Computed values

At the r²SCAN+rVV10 level, the band of the Hf-Cl stretch of Cl bonded to Hf (one mode per cell) at the reacting site after the step O-H* + O-HfCl3* → (O)2HfCl2* + HCl (earlier: HfCl4 binds at O-H and loses Cl as HCl) on (0001)-oriented α-Al₂O₃ with a hydroxylated surface (15.3 bridging OH sites/nm²) (A_cell = 1.4 nm²) (remark: the product may have lower forms; less sure, as it couples to atoms that were held) shows a share of the named motion in the band of 69 %. At the r²SCAN+rVV10 level, the band of the bend of OH bonded to Si (mixed with the antisymmetric Al-O stretch of OH bonded to Al; the lower in wavenumber of 2 such; one mode per cell) at the reacting site before the step Al-O-H* + Hf(NMe2)4 → Al-O-Hf(NMe2)3* + HNMe2 (earlier: AlMe3 monomer binds at O-H and loses Me as CH4, then H2O replaces the grafted group's Me with OH, releasing CH4 (twice)) on α-cristobalite SiO2(101) with 4.9 single silanols per nm² (1.6 nm² cell) (remark: less sure, as it couples to atoms that were held) shows a share of the named motion in the band of 31 %. At the r²SCAN+rVV10 level, the band of the Al-N stretch of NH2 bonded to Al and Hf (one mode per cell) at the reacting site after the step N-H* + Hf(NEtMe)4 → N-Hf(NEtMe)3* + HNEtMe on AlN(101̄0) fully covered with Al–NH₂ and N–H groups (one adsorbate per top-layer Al or N) (A_cell = 0.9 nm²) (remark: noisy force constants; the product may have lower forms) shows a share of the named motion in the band of 76 %. According to r²SCAN+rVV10, the band of the skeletal bend at CH bonded to two C and Ir (the 2nd highest in wavenumber of 4 such; one mode per cell) at the reacting site after the step RuCp2 → Ru(C5H5)* + C5H5* on Ir(111), with a quarter layer of O in fcc hollows (2×2) (1.0 nm² cell) (remark: the product may have lower forms) has a share of the named motion in the band of 75 %. According to r²SCAN+rVV10, the band of the rock of NH2 bonded to Ga and Hf (one mode per cell) at the reacting site after the step N-H* + HfCl4 → N-HfCl3* + HCl on GaN(101̄0) fully covered with Ga–NH₂ and N–H groups (one adsorbate per top-layer Ga or N) (A_cell = 1.0 nm²) (remark: the product may have lower forms) has a share of the named motion in the band of 67 %. According to r²SCAN+rVV10, the band of the antisymmetric deformation of CH3 bonded to C (5 modes per cell) at the reacting site after the step Ru(dmbd)(CO)3 → Ru(dmbd)(CO)2* + CO* (dmbd = 2,3-dimethylbutadiene) on pristine Al(111) slab (A_cell = 1.1 nm²) (remark: the product may have lower forms) has a share of the named motion in the band of 68 %. At the r²SCAN+rVV10 level, the band of the skeletal bend at CH bonded to two C and two Ru (mixed with the skeletal bend at CH bonded to two C and Ru; Ru-C stretch of CH bonded to two C and Ru; one mode per cell) at the reacting site after the step RuCp2 → Ru(C5H5)* + C5H5* on pristine Ru(0001) slab (A_cell = 1.0 nm²) (remark: the product may have lower forms) shows a share of the named motion in the band of 46 %.